Computed values

## rhombohedral CuAlF₆ (R-3)
SevenNet-0 (machine-learned potential) results
formation energy: -2.37 eV per atom

## CsMgCl3 (Pm-3m), on the lattice of CsCdCl3
HSE06+BSE results
binding energy of the lowest direct exciton: 0.799 eV
energy of the lowest bright exciton: 4.311 eV
refractive index at 589 nm with excitons: 1.819

## antiperovskite Ba₃SnO (Pm-3m)
AM05 results
formation energy: -1.54 eV per atom

## tetragonal TaRu₃Si₂ (P4/mmm)
DFT-r2SCAN results
formation energy: -0.59 eV per atom

## cubic KRbSe (F-43m)
rSCAN results
calculated smallest direct gap: 2.499 eV

## cubic Ag₃AsSe₄ (P-43m), ε_biax = -0.8% in the (111) plane
DFT-PBEsol results
energy relative to the unstrained cell: 0.712 meV/atom
mean in-plane stress, positive in tension: -0.575 GPa

## monoclinic Fr₂Na₃I₂Br₃ (C2/m)
PET-MAD-S 1.6 (machine-learned potential) results
volume: 39.5 Å³ per atom

## orthorhombic Rb₃AuI₄ (Cmmm)
DFT-PBEsol results
remark: without LO-TO splitting
highest zone-center phonon: 185 cm⁻¹

## monoclinic Pb₂Mn₂S₃Te (Pm)
DFT-r2SCAN results
remark: not the ground state
lowest optical phonon at the zone centre (negative if imaginary): 29.00 cm⁻¹

## KNaSbH (P3m1)
DFT-r2SCAN results
electron effective mass: 0.29 electron masses

## tetragonal ZrPt₅As (P4/mmm)
DFT-PBEsol results
formation energy: -0.71 eV per atom

## rhombohedral ScIn₃GaN₅ (R3m), ε_biax = -2.25% in the (0001) plane
HISS results
volume: 13.7 Å³ per atom